* Ba3V4O13 (space group C2/c): r²SCAN density 4.05 g/cm³, energy above competing phases 2 meV/atom, cohesive energy 6.04 eV/atom
* Cu4P3Se4 (space group P-1): r²SCAN formation energy -0.19 eV per atom